Computed values

We ran DD-PBE0 on HSE06 geometries on Ga-site Ag in wurtzite GaN (charge -1, spin 1/2, about C3v symmetry, nucleus: N with 4 Ga at 1.94 to 1.96 Å, 3.04 Å from the atom with the most spin, mean of 3 alike) and found that its isotropic ¹⁴N hfcc is 2.94 MHz, its dipolar hyperfine coupling T of ¹⁴N (A∥ = A_iso + 2T) is 1.15 MHz, its ¹⁴N quadrupole coupling constant e²qQ/h is 0.08 MHz and its Voronoi spin population of the atom is 0.020 electrons. When a Ga atom (bonded to 4 O at 1.83 to 1.86 Å) in non-crystalline Ga-Zn oxide of metal composition Ga:Zn = 2:1 (defect-free, melt-quenched sample 5) is calculated with LAK on r2SCAN geometries (remark: such values missed their lab check; a learned potential made the glass), the NQCC C_Q for Ga-71 is -7.6 MHz. We ran HSE on Ga-site K in β-Ga2O3 [C2/m, no. 12] (4-fold O-coordinated Ga site, mean distance 1.84 Å, total magnetic moment 4 μB for q = +2 and 3 μB for q = +1, metastable configuration for q = +1) (remark: the same atoms are lower as another defect; the spin is unsure; such energies were too low in their lab check) and found that its vertical PL energy, conduction band electron captured by the defect at q = +2 is 2.64 eV. When a C atom (bonded to O and Mo, and to O of the surface) of intact adsorbed Mo(CO)6 on pristine (001) facet of m-HfO2 (0.95 nm⁻² coverage) is calculated with r2SCAN ΔSCF on r2SCAN+rVV10 geometries (remark: not checked against measurements; the surface is metastable, as it has a lower form; a bond of the surface opens), the core-level C 1s binding-energy shift relative to C bonded to O and Mo in gaseous hexacarbonylmolybdenum is -0.81 eV, the initial-state part of the C 1s shift (relative to C bonded to O and Mo in gaseous hexacarbonylmolybdenum) is 0.74 eV and the final-state (screening) part of the C 1s shift (relative to C bonded to O and Mo in gaseous hexacarbonylmolybdenum) is -1.55 eV. When the reaction HI* → H* + I* on Rh(111) precovered with 1.9 (Cp) per nm² (1.57 nm² surface supercell) is calculated with optB88-vdW//rev-vdW-DF2 (remark: not checked against measurements), the ΔrE for separately adsorbed species is -1.99 eV. We ran B3LYP-D4/C-PCM on the first transition state in the aqueous cleavage of the Zr-O bond of ZrF3-OSi(OH)3 (a cluster model of a silicate of Zr) by HF (3 further explicit waters, etchant at 1 mol/L, a path on which the metal first binds the new group; at this point: Zr-F forms and H transfer) and found that its interatomic distance r(Zr-O) for the bond to the departing group is 2.028 Å, its magnitude of the imaginary wavenumber is 69 cm^-1, its length of the forming Zr–F bond is 2.922 Å and its ∠(incoming group···central atom–leaving group) is 70 deg. We ran HSE06 on r2SCAN geometries on an O atom (bonded to 3 Ga; 3.58 Å from the defect) at an O vacancy holding one H (charge -1; as H on metal; the missing O was bonded to 3 Ga; nearest metals Ga at 1.6 Å, Ga at 1.7 Å, Ga at 2.2 Å, Ga at 3.2 Å and Ga at 3.3 Å) in non-crystalline Ga-Zn oxide of metal composition Ga:Zn = 5:1 (remark: such values missed their lab check; a learned potential made the glass; metals trap two of the electrons) and found that its ¹⁷O QCC (C_Q) is -4.75 MHz. When the etch step (*N)3Si(NH2) + HF(g) + H2O(g) → (*N)3SiF + H2O(g) + NH3(g) (HF replacing NH2, with H2O as the proton's relay) on β-Si3N4(10-10) with 4.5 × 10¹⁴ NH2/cm² and 4.5 × 10¹⁴ NH/cm² (1.32 nm² supercell) is calculated with rev-vdW-DF2//r2SCAN+rVV10 (remark: r2SCAN+rVV10 missed its lab check on barriers; a proton is already shared or passed in the adsorbed state), the activation barrier relative to the adsorbed reactants is 0.84 eV. When the second transition state for cleavage of the Si–O bond in the SiO2 cluster model SiF3-OSiH3 by OH⁻ in water (4 further explicit waters, etchant at 1 mol/L, associative path; at this point: Si-O forms) is calculated with ωB97M-V/SMD//B3LYP-D4, the Wiberg bond index of the Si–O bond to the leaving group is 0.63, the IAO atomic charge at the Si centre is 1.96 e, the leaving O atom charge (IAO) is -1.03 e and the Wiberg bond index (WBI) for the incipient Si–O bond is 0.14. When the etch step *NH2 + *NH → *N + NH3(g) (NH3 forming from NH2 and a neighbouring NH; once the site has reacted with 3 HCl) on bare ZrN(100) surface (surface unit cell of 1.36 nm²) is calculated with rev-vdW-DF2//r2SCAN+rVV10 (remark: not checked against measurements; a higher saddle may lie on the way; its electronic state is in doubt; the initial surface may have a lower form; the saddle covers only a later part of the step), the energy barrier is 0.43 eV and the maximum energy climb along the path through desorption, from any state to a later one is 1.29 eV. When polar orthorhombic Hf0.5Zr0.5O2 (space group Pca2_1) with 3.12% of the cations replaced by Mg and 6.25% by Ta (fully relaxed, single Zr15Hf14Ta2MgO64 SQS) is calculated with r2SCAN+rVV10, the CN_eff(Mg) is 6.3, the mean bond length of magnesium atoms is 2.160 Å, the CN_eff(O) is 3.4 and the mean bond length of oxygen atoms is 2.129 Å. We ran HSE06 ΔSCF on r2SCAN+rVV10 geometries on an O atom (in CHO2; bonded to C, and to Zn of the surface; one of 2 alike) of the adsorbed product of the step OH* + HCOOH → O2CH* + H2O on hydroxyl-covered wurtzite-type ZnO(0001) bearing 5.6 bridge-bonded OH groups per square nanometer (0.92 nm⁻² coverage) (remark: the slab has an unscreened polarization field; the slab's own field lowers the top's lines by roughly 0.2 eV against the substrate's; the product may have lower forms) and found that its BE(O 1s) relative to E_vac of the surface prior to adsorption (single-line experimental calibration) is 535.58 eV and its O 1s binding energy shift relative to the substrate peak is 2.46 eV. When In on Si's site at the Si core of the Lomer edge dislocation in SiC [F-43m] (Burgers vector 1/2⟨110⟩, line along ⟨110⟩, glide plane (001), core structure: 5/7 ring, one defect per 12.3 Å of line) is calculated with r²SCAN (remark: the crystal between the cell's cores is strongly sheared), the shortest interatomic distance from In in the bulk crystal (charge state -1) is 2.12 Å and the Lowdin charge of In, bulk defect in charge state -1 is 0.66 e. When Al-site Si neighboring a vacancy on the Al sublattice in zinc blende AlAs [F-43m, no. 216] (energetically preferred configuration in each charge state) is calculated with DD-r2SCAN (remark: not checked against measurements), the charge-state -2 relaxation volume, Fermi level pinned to the valence band edge is -14.3 Å³, the relaxation volume ΔV_rel of the -2 charge state, Fermi energy at the conduction band edge is -8.5 Å³, the minimum dE_f/dε over defect orientations for biaxial tensile strain in the (001) plane, q = -2, EF at the VBM is 60 meV/%, the largest (most positive) strain derivative of the formation energy among defect orientations, (001) biaxial tension, charge state -2, Fermi level at the valence band maximum is 79 meV/%, the strain sensitivity of the defect formation energy under [110] uniaxial tensile stress, signed minimum over orientations (q = -2, Fermi level at VBM) is 25 meV/% and the max ∂E_form/∂ε for [110] uniaxial stress, tension positive, maximum taken over orientations, charge state q = -2, εF = VBM is 40 meV/%. When Ge-site Ru in rutile GeO2 [P42/mnm, no. 136] (overall spin moment 3 μB when the defect charge is +1, 2 μB when it is 0) is calculated with DD-r2SCAN, the mass-weighted structural difference ΔQ = (Σ mi ΔR_i²)^½ between charge states +1 and 0 is 1.00 amu^½ Å and the maximum displacement of any atom between the q = +1 and q = 0 geometries is 0.05 Å. We ran TASK on r2SCAN+rVV10 geometries on a shorted capacitor of polar (Pca21) Hf0.5Zr0.5O2 (001) on Ti-ended TiN(111) and under Al(111) (8 cation planes thick, ordered alloy, rock-salt TiN and fcc Al strained to fit the film, abrupt single-domain model, polarization counted from cubic fluorite, at the bottom electrode) (remark: the same calculation in r2SCAN+rVV10 missed its lab check; the top electrode is strained by up to 6.9%; an electrode reconstructed; includes any change in the interface's bonding) and found that its electron barrier with polarization pointing away from the electrode minus that with it pointing toward the electrode is 0.80 eV.